Relaxed structures from a DFT study of interstitial O near the interface of monoclinic HfO2(001) on amorphous SiO2

They can include metastable forms and reference structures, such as a clean host or a free molecule. Learned potentials proposed many of the starting structures, and made any amorphous part.

A periodic cell (Hf50O179Si39, charge +1, net moment 1 μB), relaxed in r2SCAN:
268
Lattice="11.4649 0 0 0.1224 11.5557 0 0 0 26.6217" pbc="T T T"
O 10.489 1.827 0.11
O 0.527 4.068 0.067
O 2.885 8.636 0.103
O 7.934 8.824 0.11
O 3.444 11.312 0.094
O 1.175 6.728 0.206
O 6.151 4.151 0.306
O 2.782 2.286 0.52
O 9.638 5.3 0.534
O 0.591 9.303 0.521
O 7.452 0.236 0.633
Hf 5.678 11.39 0.671
O 5.46 6.989 0.773
Hf 3.546 6.77 0.95
Hf 9.995 9.011 0.972
Hf 0.78 2.225 1.223
Hf 7.758 4.485 1.241
Hf 9.124 0.778 1.401
Hf 4.721 3.182 1.379
Hf 0.132 5.579 1.581
Hf 2.405 10.091 1.555
Hf 6.822 7.985 1.675
O 1.186 0.302 1.784
O 8.303 2.679 1.812
O 3.599 4.886 1.755
O 5.84 9.716 1.889
O 10.631 7.35 2.008
O 5.471 1.443 2.37
O 10.132 10.684 2.409
O 7.749 6.159 2.47
O 0.911 3.766 2.551
O 3.286 8.345 2.581
O 10.812 1.742 2.744
O 8.612 8.666 2.723
O 6.293 4.019 2.825
O 1.67 6.27 2.831
O 3.852 10.96 2.79
O 3.543 2.845 3.241
O 10.326 5.111 3.238
O 8.145 0.553 3.295
O 1.25 9.729 3.296
O 5.895 7.577 3.509
Hf 7.138 2.285 3.678
Hf 2.616 4.609 3.693
Hf 9.491 6.964 3.704
Hf 4.832 9.339 3.748
Hf 0.331 11.548 3.654
Hf 3.972 1.046 4.026
Hf 10.855 3.346 4.149
Hf 1.77 7.922 4.136
Hf 8.666 10.294 4.094
Hf 6.317 5.681 4.165
O 1.934 0.782 4.414
O 8.849 3.036 4.507
O 4.317 5.392 4.474
O 6.65 10.034 4.456
O 11.223 7.555 4.574
O 5.863 1.301 5.042
O 1.304 3.621 5.108
O 8.218 5.918 5.123
O 10.548 10.534 5.06
O 3.647 8.235 5.173
O 11.142 1.457 5.34
O 6.592 3.769 5.387
O 2.056 6.062 5.425
O 8.937 8.376 5.372
O 4.363 10.706 5.365
O 3.593 2.024 5.921
O 8.278 11.282 5.939
O 10.493 4.372 5.971
O 1.368 8.94 5.969
O 5.955 6.569 6.067
Hf 1.589 1.724 6.277
Hf 8.473 4.05 6.339
Hf 10.842 8.611 6.34
Hf 6.278 10.95 6.293
Hf 3.929 6.345 6.366
Hf 9.901 0.41 6.704
Hf 5.322 2.732 6.706
Hf 0.765 5.048 6.78
Hf 7.699 7.335 6.781
Hf 3.114 9.641 6.754
O 2.119 11.42 7.047
O 8.966 2.232 7.133
O 4.351 4.511 7.134
O 6.691 9.101 7.096
O 11.309 6.842 7.243
O 6.213 1.036 7.664
O 1.65 3.344 7.717
O 10.884 10.269 7.663
O 8.569 5.645 7.781
O 3.996 7.934 7.782
O 4.777 10.51 7.946
O 0.094 1.289 7.95
O 7.008 3.622 7.998
O 2.439 5.904 8.048
O 9.346 8.193 8.02
O 8.836 0.089 8.524
O 4.29 2.42 8.554
O 2.038 9.296 8.601
O 11.158 4.7 8.652
O 6.664 7.03 8.706
Hf 7.911 1.87 8.899
Hf 5.665 8.795 8.938
Hf 1.078 11.112 8.874
Hf 3.322 4.178 8.953
Hf 10.227 6.512 9.063
Hf 4.707 0.586 9.284
Hf 9.379 9.83 9.339
Hf 0.153 2.875 9.366
Hf 7.097 5.194 9.431
Hf 2.48 7.496 9.431
O 2.705 0.252 9.656
O 7.388 9.569 9.694
O 9.633 2.436 9.885
O 5.072 4.896 9.864
O 0.507 7.119 9.94
O 11.269 10.099 10.233
O 6.589 0.84 10.259
O 2.041 3.119 10.297
O 8.961 5.387 10.419
O 4.393 7.723 10.427
O 0.458 0.971 10.536
O 7.326 3.295 10.538
O 5.148 10.216 10.522
O 2.781 5.575 10.646
O 9.631 7.951 10.698
O 4.32 1.577 11.101
O 8.971 10.973 11.12
O 2.095 8.78 11.188
O 11.277 3.796 11.303
Hf 2.316 1.159 11.523
O 6.696 6.089 11.534
Hf 9.218 3.637 11.602
Hf 4.702 5.908 11.635
Hf 7.075 10.487 11.578
Hf 11.472 8.36 11.688
Hf 10.607 0.039 11.845
Hf 6.131 2.204 11.795
Hf 1.612 4.482 11.984
Hf 3.961 9.443 11.956
O 7.468 8.755 12.328
O 2.998 11.057 12.307
Hf 8.374 7.04 12.354
O 4.964 3.833 12.508
O 1.537 7.265 12.608
O 10.934 9.905 12.749
O 9.634 1.674 12.826
O 7.208 0.689 12.883
O 2.529 2.837 12.872
O 0.712 0.666 13.138
O 7.607 3.098 13.052
O 9.423 4.944 13.092
O 10.451 7.156 13.125
O 4.117 7.711 13.081
O 5.471 10.503 13.092
O 3.216 5.453 13.221
O 0.596 5.097 13.542
O 4.765 1.554 13.646
Si 3.993 3.038 13.572
Si 2.774 6.956 13.646
Si 8.237 1.73 13.669
Si 10.616 5.691 13.906
Si 5.049 0.014 14.282
O 8.073 6.935 14.328
O 1.591 9.845 14.281
Si 0.845 11.318 14.478
O 3.859 3.542 15.051
O 2.327 7.431 15.124
O 3.95 10.95 15.094
O 10.811 11.075 15.097
O 8.188 1.7 15.287
O 6.162 0.226 15.411
O 10.499 5.446 15.498
O 8.941 9.147 15.487
Si 1.583 8.82 15.554
O 1.582 0.466 15.681
Si 8.22 7.693 15.733
O 11.488 8.64 15.904
Si 10.329 9.792 15.987
Si 6.882 1.392 16.259
Si 2.914 11.131 16.316
O 5.968 2.736 16.412
O 6.763 7.868 16.385
Si 4.588 3.604 16.487
O 2.379 9.638 16.72
O 4.774 5.183 16.752
O 9.045 6.922 16.924
Si 10.286 5.899 17.044
O 3.471 0.347 17.545
O 3.517 2.999 17.519
O 10.191 10.29 17.499
O 0.152 6.643 17.578
O 4.57 7.736 17.628
O 7.199 0.802 17.725
Si 6.087 8.328 17.767
Si 4.192 6.176 17.904
O 6.343 9.912 17.85
O 2.611 6.014 18.078
O 10.039 4.707 18.154
Si 3.098 1.702 18.371
O 1.521 1.673 18.676
Si 7.033 11.085 18.727
Si 1.212 6.403 18.768
Si 10.062 10.578 19.071
O 4.949 5.682 19.241
O 6.65 7.694 19.164
O 10.75 0.369 19.418
O 8.468 10.696 19.39
Si 10.715 4.388 19.631
O 1.382 7.74 19.639
O 4 1.749 19.69
O 0.65 5.204 19.693
Si 0.389 1.469 19.824
O 11.026 2.841 19.916
O 10.769 9.382 19.911
O 5.929 11.365 19.87
Si 6.128 6.436 20.041
O 7.358 5.44 20.296
O 1.831 10.175 20.447
Si 0.76 8.949 20.488
Si 4.827 0.794 20.69
O 9.769 4.844 20.865
O 1.172 1.038 21.198
O 5.866 1.706 21.507
Si 8.316 5.007 21.524
O 5.461 6.82 21.479
O 3.676 0.031 21.572
Si 2.194 11.281 21.593
O 5.225 4.184 21.978
O 0.604 8.523 22.047
O 7.757 3.59 22.137
Si 6.258 2.996 22.37
O 11.33 6.12 22.426
Si 5.032 5.689 22.559
O 8.282 6.18 22.665
O 1.712 10.656 23.035
O 3.541 5.808 23.11
Si 0.765 9.36 23.417
O 6.069 2.467 23.901
O 5.999 5.816 23.852
Si 7.394 6.588 23.975
O 10.781 9.804 23.959
O 7.114 8.151 24.25
O 10.12 0.691 24.334
O 11.229 2.975 24.421
O 1.733 4.633 24.397
O 8.277 10.398 24.502
O 3.533 1.427 24.591
Si 3.234 5.159 24.57
O 1.353 8.42 24.598
O 10.728 5.491 24.781
Si 9.805 10.754 24.804
Si 4.819 2.419 24.902
O 4.163 3.883 24.962
Si 0.342 4.338 25.074
Si 11.086 1.6 25.208
O 8.151 6.009 25.295
Si 7.271 9.394 25.289
O 1.123 1.063 25.679
O 3.457 6.222 25.711
O 5.938 10.18 25.716
Si 9.684 6.209 25.778
Si 2.759 1.084 25.977
O 10.141 7.719 26.006
Si 1.386 8.213 26.194
O 5.225 1.811 26.374
O 9.972 10.757 26.427

A periodic cell (Hf50O179Si39, charge +2), relaxed in r2SCAN:
268
Lattice="11.4649 0 0 0.1224 11.5557 0 0 0 26.6217" pbc="T T T"
O 10.525 1.753 0.113
O 0.526 4.024 0.088
O 7.955 8.788 0.129
O 3.493 11.284 0.137
O 1.167 6.644 0.229
O 2.891 8.59 0.238
O 6.165 4.118 0.314
O 7.495 0.195 0.643
O 2.813 2.251 0.553
O 9.652 5.266 0.551
O 0.597 9.256 0.673
Hf 5.704 11.367 0.713
O 5.504 6.923 0.796
Hf 3.604 6.713 1.02
Hf 9.977 8.97 1.017
Hf 0.803 2.192 1.24
Hf 7.774 4.464 1.258
Hf 9.159 0.76 1.433
Hf 4.741 3.142 1.416
Hf 0.12 5.513 1.629
Hf 2.451 10.099 1.643
Hf 6.842 7.956 1.71
O 1.214 0.278 1.817
O 8.32 2.651 1.813
O 3.624 4.842 1.785
O 5.854 9.684 1.91
O 10.625 7.3 2.026
O 5.496 1.403 2.388
O 10.147 10.653 2.422
O 7.767 6.128 2.493
O 0.927 3.725 2.578
O 3.319 8.305 2.643
O 8.62 8.64 2.747
O 10.822 1.713 2.754
O 6.311 3.987 2.838
O 1.688 6.235 2.842
O 3.892 10.936 2.836
O 8.165 0.533 3.312
O 3.576 2.822 3.273
O 10.333 5.073 3.269
O 1.291 9.72 3.354
O 5.919 7.55 3.533
Hf 7.155 2.261 3.71
Hf 2.631 4.582 3.73
Hf 9.503 6.937 3.74
Hf 0.345 11.532 3.692
Hf 4.862 9.308 3.797
Hf 3.991 1.026 4.074
Hf 8.681 10.274 4.124
Hf 10.871 3.31 4.184
Hf 6.333 5.647 4.197
Hf 1.793 7.884 4.175
O 1.95 0.771 4.433
O 8.864 3.009 4.522
O 4.331 5.374 4.492
O 6.671 10.012 4.481
O 11.24 7.538 4.583
O 5.883 1.287 5.067
O 1.323 3.602 5.131
O 8.234 5.896 5.143
O 10.563 10.517 5.077
O 3.671 8.216 5.212
O 11.157 1.436 5.353
O 6.608 3.754 5.402
O 2.074 6.045 5.441
O 8.954 8.357 5.389
O 4.387 10.691 5.391
O 3.609 2.002 5.952
O 10.508 4.341 5.99
O 1.383 8.911 5.99
O 8.293 11.264 5.958
O 5.969 6.55 6.086
Hf 1.601 1.711 6.309
Hf 6.294 10.935 6.327
Hf 8.488 4.032 6.366
Hf 3.943 6.33 6.402
Hf 10.855 8.593 6.363
Hf 9.912 0.394 6.732
Hf 5.337 2.723 6.74
Hf 0.78 5.033 6.806
Hf 7.709 7.32 6.806
Hf 3.129 9.628 6.781
O 2.126 11.402 7.05
O 8.97 2.208 7.146
O 6.709 9.09 7.119
O 4.366 4.499 7.155
O 11.309 6.82 7.243
O 6.222 1.019 7.688
O 1.662 3.326 7.737
O 10.893 10.251 7.674
O 8.579 5.627 7.791
O 4.011 7.919 7.813
O 0.104 1.276 7.956
O 7.018 3.604 8.011
O 9.357 8.176 8.042
O 4.788 10.493 7.964
O 2.45 5.891 8.067
O 8.846 0.068 8.55
O 4.306 2.414 8.575
O 2.042 9.287 8.589
O 11.161 4.687 8.651
O 6.679 7.018 8.718
Hf 7.915 1.853 8.921
Hf 1.085 11.101 8.888
Hf 3.333 4.176 8.988
Hf 5.677 8.782 8.968
Hf 10.227 6.49 9.072
Hf 4.713 0.573 9.305
Hf 0.161 2.871 9.382
Hf 9.393 9.81 9.368
Hf 7.095 5.181 9.451
Hf 2.503 7.503 9.466
O 2.705 0.271 9.649
O 7.402 9.543 9.725
O 9.639 2.432 9.882
O 5.084 4.882 9.884
O 0.522 7.096 9.924
O 11.28 10.089 10.23
O 6.599 0.82 10.283
O 2.03 3.144 10.321
O 8.958 5.377 10.421
O 4.424 7.718 10.448
O 0.45 0.969 10.536
O 5.15 10.208 10.533
O 7.332 3.276 10.55
O 2.82 5.575 10.665
O 9.664 7.915 10.727
O 4.322 1.588 11.099
O 2.112 8.764 11.187
O 8.983 10.936 11.156
O 11.265 3.833 11.298
Hf 2.313 1.198 11.518
O 6.701 6.076 11.537
Hf 9.214 3.608 11.603
Hf 7.064 10.477 11.604
Hf 4.704 5.889 11.673
Hf 11.539 8.257 11.699
Hf 10.628 -0.001 11.85
Hf 6.135 2.189 11.819
Hf 3.92 9.41 11.944
Hf 1.575 4.552 12.025
Hf 8.392 7.003 12.34
O 7.458 8.724 12.325
O 3.021 11.073 12.275
O 4.992 3.846 12.511
O 1.463 6.921 12.569
O 11.009 9.84 12.704
O 9.65 1.664 12.802
O 7.222 0.663 12.893
O 2.534 2.871 12.856
O 0.774 0.689 13.09
O 7.621 3.07 13.064
O 9.361 4.959 13.068
O 4.009 7.689 13.09
O 5.452 10.502 13.104
O 10.468 7.114 13.178
O 3.241 5.392 13.304
O 4.78 1.583 13.62
Si 3.988 3.077 13.567
Si 8.263 1.7 13.668
O 0.512 4.913 13.657
Si 2.692 6.887 13.656
Si 10.565 5.628 13.935
Si 5.035 0.043 14.27
O 8.038 6.937 14.316
O 1.58 9.861 14.263
Si 0.86 11.349 14.43
O 10.753 11.158 14.848
O 3.85 3.509 15.068
O 2.172 7.44 15.089
O 3.897 11.054 15.071
O 8.222 1.657 15.284
O 8.914 9.195 15.317
O 6.147 0.236 15.404
O 10.331 5.374 15.508
Si 1.53 8.867 15.564
O 1.498 0.443 15.717
Si 8.218 7.756 15.69
Si 10.23 9.961 15.834
O 11.438 8.866 16.003
Si 6.891 1.401 16.236
O 6.023 2.773 16.35
Si 2.889 11.158 16.32
O 6.782 7.932 16.381
Si 4.639 3.62 16.465
O 4.842 5.199 16.711
O 2.416 9.637 16.696
O 9.102 7.071 16.887
Si 10.248 5.944 17.023
O 9.875 10.743 17.185
O 0.219 6.58 17.407
O 3.6 3.036 17.536
O 3.429 0.382 17.55
O 4.575 7.728 17.605
O 7.14 0.845 17.724
Si 6.076 8.353 17.761
Si 4.232 6.16 17.875
O 6.278 9.944 17.853
O 2.653 5.943 18.025
O 9.956 4.843 18.204
Si 3.085 1.758 18.355
O 1.493 1.795 18.589
Si 1.243 6.394 18.64
Si 6.981 11.122 18.711
Si 9.972 10.756 18.786
O 4.981 5.682 19.223
O 6.638 7.724 19.164
O 10.815 9.437 19.195
O 10.695 0.471 19.295
O 8.44 10.74 19.335
O 1.426 7.796 19.408
Si 10.688 4.489 19.642
Si 0.344 1.561 19.713
O 3.938 1.777 19.708
O 0.631 5.296 19.655
O 10.993 2.93 19.863
O 5.904 11.408 19.872
Si 6.13 6.46 20.044
Si 0.669 9.055 20.036
O 1.767 10.248 20.165
O 7.378 5.49 20.322
Si 4.772 0.807 20.685
O 9.798 4.908 20.927
O 1.125 1.073 21.07
Si 2.116 11.282 21.382
Si 8.323 5.024 21.545
O 5.443 6.825 21.482
O 0.098 8.726 21.525
O 3.72 11.546 21.493
O 5.779 1.702 21.562
O 5.21 4.196 21.993
O 7.74 3.593 22.114
Si 6.241 3.004 22.375
Si 5.031 5.701 22.574
O 8.305 6.175 22.713
O 1.545 10.57 22.749
Si 0.506 9.336 22.943
O 3.55 5.816 23.158
O 1.182 7.974 23.689
O 6.091 2.504 23.925
O 6.005 5.817 23.868
O 10.727 9.68 23.889
Si 7.403 6.579 24.008
O 10.218 0.595 24.322
O 7.121 8.144 24.271
O 11.27 2.916 24.44
O 1.727 4.64 24.421
O 8.287 10.39 24.529
O 3.582 1.4 24.626
Si 3.234 5.151 24.606
O 10.714 5.435 24.78
O 1.569 8.692 24.838
Si 9.836 10.68 24.788
Si 4.849 2.421 24.928
O 4.155 3.87 25.006
Si 0.34 4.298 25.091
Si 11.14 1.532 25.215
O 8.159 6.019 25.339
Si 7.288 9.376 25.314
O 1.175 1.012 25.701
O 3.445 6.213 25.762
Si 9.708 6.181 25.794
O 5.961 10.164 25.753
Si 2.804 1.05 26.007
O 10.207 7.685 26.027
O 5.266 1.799 26.399
Si 1.382 8.155 26.395
O 10.031 10.662 26.406

A periodic cell (Hf50O179Si39, charge +2), relaxed in r2SCAN:
268
Lattice="11.4649 0 0 0.1224 11.5557 0 0 0 26.6217" pbc="T T T"
O 0.577 4.085 0.05
O 10.518 1.829 0.124
O 2.91 8.639 0.073
O 7.949 8.85 0.087
O 3.447 11.333 0.092
O 1.211 6.77 0.247
O 6.21 4.15 0.344
O 9.666 5.281 0.417
O 2.846 2.307 0.528
O 0.608 9.317 0.523
O 7.475 0.179 0.703
O 5.427 7.022 0.708
Hf 5.688 11.381 0.718
Hf 3.522 6.75 0.917
Hf 10.002 9.017 0.957
Hf 0.82 2.22 1.217
Hf 7.825 4.466 1.243
Hf 9.155 0.765 1.408
Hf 4.765 3.184 1.388
Hf 0.135 5.586 1.537
Hf 2.426 10.089 1.536
Hf 6.822 7.957 1.62
O 1.211 0.301 1.784
O 8.33 2.653 1.826
O 3.645 4.889 1.783
O 5.856 9.68 1.896
O 10.624 7.34 1.987
O 5.498 1.444 2.4
O 7.766 6.157 2.434
O 10.159 10.667 2.414
O 0.922 3.771 2.536
O 3.286 8.336 2.571
O 10.843 1.736 2.741
O 8.614 8.661 2.708
O 6.328 4.007 2.841
O 1.666 6.258 2.83
O 3.89 10.956 2.771
O 10.305 5.09 3.184
O 8.186 0.545 3.323
O 3.555 2.832 3.25
O 1.279 9.727 3.305
O 5.901 7.548 3.476
Hf 0.345 11.536 3.648
Hf 7.155 2.265 3.682
Hf 2.627 4.6 3.679
Hf 9.493 6.956 3.677
Hf 4.845 9.311 3.731
Hf 3.986 1.033 4.026
Hf 10.866 3.342 4.123
Hf 6.324 5.669 4.146
Hf 1.778 7.91 4.124
Hf 8.677 10.273 4.086
O 1.95 0.77 4.416
O 8.866 3.031 4.508
O 4.329 5.375 4.481
O 6.657 10.019 4.455
O 11.226 7.55 4.561
O 5.872 1.281 5.054
O 1.309 3.6 5.102
O 8.22 5.907 5.104
O 10.562 10.514 5.065
O 3.655 8.213 5.17
O 11.149 1.444 5.332
O 6.602 3.75 5.393
O 2.062 6.042 5.422
O 8.938 8.362 5.366
O 4.362 10.677 5.364
O 3.604 1.992 5.946
O 8.287 11.257 5.949
O 10.501 4.381 5.951
O 1.383 8.894 6.005
O 5.964 6.559 6.062
Hf 1.594 1.704 6.266
Hf 8.483 4.045 6.32
Hf 3.941 6.333 6.348
Hf 10.847 8.6 6.327
Hf 6.284 10.942 6.279
Hf 9.909 0.404 6.688
Hf 5.334 2.722 6.702
Hf 0.769 5.032 6.758
Hf 7.702 7.331 6.762
Hf 3.128 9.624 6.754
O 2.092 11.373 7.034
O 8.977 2.231 7.131
O 4.343 4.497 7.132
O 6.685 9.088 7.095
O 11.311 6.826 7.242
O 6.221 1.026 7.669
O 1.657 3.337 7.713
O 10.893 10.26 7.668
O 8.57 5.647 7.77
O 3.997 7.915 7.788
O 0.098 1.284 7.943
O 4.777 10.504 7.944
O 7.015 3.622 7.993
O 2.434 5.898 8.049
O 9.352 8.189 8.015
O 8.849 0.096 8.519
O 4.335 2.433 8.582
O 11.164 4.691 8.655
O 6.662 7.029 8.716
O 2.093 9.295 8.727
Hf 7.914 1.872 8.888
Hf 3.316 4.151 8.937
Hf 5.669 8.792 8.927
Hf 1.081 11.096 8.868
Hf 10.225 6.497 9.041
Hf 4.715 0.578 9.272
Hf 9.38 9.841 9.308
Hf 0.148 2.856 9.353
Hf 7.1 5.186 9.408
Hf 2.469 7.433 9.411
O 2.699 0.333 9.584
O 7.394 9.59 9.672
O 9.629 2.428 9.897
O 5.057 4.912 9.858
O 0.483 7.156 9.958
O 11.27 10.073 10.247
O 6.597 0.847 10.264
O 2.039 3.086 10.29
O 8.956 5.372 10.395
O 0.451 0.953 10.523
O 7.313 3.301 10.534
O 4.354 7.746 10.463
O 5.17 10.221 10.513
O 2.747 5.558 10.648
O 9.564 7.952 10.708
O 4.321 1.518 11.129
O 8.978 10.982 11.102
O 11.273 3.761 11.317
Hf 2.315 1.126 11.492
O 2.075 8.47 11.533
Hf 7.091 10.517 11.549
Hf 9.206 3.65 11.596
Hf 4.698 5.883 11.623
O 6.681 6.074 11.551
Hf 11.313 8.391 11.687
Hf 10.594 0.079 11.849
Hf 6.129 2.208 11.793
Hf 1.602 4.431 11.969
Hf 4.074 9.431 12
O 2.87 10.889 12.088
O 7.376 8.759 12.311
Hf 8.307 7.055 12.387
O 4.929 3.831 12.498
O 1.627 7.439 12.496
O 9.63 1.684 12.846
O 10.871 9.938 12.759
O 7.206 0.699 12.885
O 2.514 2.803 12.87
O 7.604 3.111 13.046
O 0.731 0.658 13.131
O 9.436 4.979 13.072
O 5.446 10.541 13.098
O 3.176 5.471 13.201
O 10.406 7.224 13.164
O 4.152 7.707 13.151
O 0.619 5.282 13.443
Si 3.973 3.024 13.572
O 4.771 1.563 13.65
Si 8.227 1.744 13.683
Si 2.812 6.962 13.681
Si 10.611 5.738 13.899
Si 5.044 0.041 14.31
O 8.032 6.953 14.344
O 1.547 9.855 14.282
Si 0.809 11.33 14.488
O 3.812 3.535 15.041
O 2.229 7.429 15.095
O 3.9 11.007 15.068
O 10.766 11.104 15.084
O 8.161 1.719 15.297
O 6.153 0.225 15.434
O 10.526 5.441 15.482
O 8.912 9.166 15.496
Si 1.538 8.845 15.566
O 1.532 0.468 15.701
Si 8.21 7.705 15.757
O 11.453 8.693 15.948
Si 10.284 9.84 16.008
Si 6.859 1.412 16.279
Si 2.885 11.154 16.322
O 5.932 2.75 16.394
O 6.763 7.856 16.425
Si 4.552 3.621 16.477
O 4.724 5.209 16.688
O 2.389 9.64 16.703
O 9.072 6.926 16.904
Si 10.308 5.9 17.041
O 3.435 0.377 17.546
O 3.492 3.024 17.52
O 0.187 6.638 17.545
O 10.134 10.369 17.503
O 4.564 7.743 17.641
O 7.164 0.826 17.744
Si 6.082 8.331 17.802
Si 4.194 6.176 17.89
O 6.349 9.914 17.862
O 2.619 6.026 18.106
O 10.045 4.743 18.18
Si 3.065 1.733 18.384
O 1.488 1.718 18.69
Si 7.005 11.103 18.748
Si 1.216 6.433 18.773
Si 10.032 10.636 19.088
O 4.997 5.622 19.172
O 6.628 7.692 19.2
O 10.714 0.43 19.434
O 8.44 10.739 19.42
O 1.363 7.796 19.604
O 3.974 1.774 19.695
Si 10.705 4.454 19.679
O 0.647 5.259 19.721
Si 0.36 1.523 19.849
O 10.75 9.429 19.899
O 5.874 11.365 19.864
O 11.01 2.903 19.967
Si 6.107 6.404 20.04
O 7.344 5.431 20.328
Si 0.736 8.98 20.484
O 1.806 10.208 20.452
Si 4.803 0.816 20.694
O 9.779 4.957 20.911
O 1.149 1.074 21.212
O 5.344 6.77 21.433
O 5.879 1.719 21.473
O 3.649 0.069 21.587
Si 8.311 5.028 21.562
Si 2.167 11.312 21.6
O 0.563 8.522 22.033
O 7.832 3.563 22.136
O 5.321 4.167 22.078
Si 6.344 2.95 22.386
Si 4.981 5.675 22.566
O 8.149 6.193 22.704
O 1.673 10.672 23.031
O 3.48 5.637 23.121
Si 0.738 9.364 23.401
O 6.22 2.319 23.891
O 5.851 6.004 23.888
Si 7.286 6.683 23.999
O 10.749 9.793 23.953
O 7.116 8.269 24.2
O 10.171 0.704 24.328
O 11.152 3.039 24.446
O 10.15 5.577 24.355
O 2.07 4.018 24.514
O 0.142 5.697 24.455
O 8.272 10.499 24.527
O 3.64 1.441 24.611
Si 3.377 4.955 24.599
O 1.354 8.458 24.592
Si 9.818 10.782 24.801
Si 4.989 2.344 24.919
O 4.512 3.871 24.989
Si 0.596 4.232 25.036
Si 11.095 1.64 25.21
Si 7.273 9.468 25.284
O 7.964 6.149 25.396
O 1.167 1.162 25.666
O 3.372 6.058 25.724
Si 9.548 6.268 25.725
O 5.933 10.223 25.734
Si 2.809 1.123 25.966
O 10.169 7.706 26.002
Si 1.398 8.235 26.179
O 5.331 1.775 26.416
O 9.998 10.77 26.426
